Crystal; Symmetry; Functional; Result
Ga2InSb2; P-3m1; PET-OMat-S (machine-learned potential); "elastic constant C44 16.77 GPa; Poisson's ratio (Hill average) 0.335; longitudinal speed of sound in a polycrystal 2.886 km/s; transverse speed of sound in a polycrystal 1.437 km/s; elastic Debye temperature 156.6 K"
ordered BeSiP1.5Sb0.5; C2; PET-OMat-S (machine-learned potential); bulk modulus 79 GPa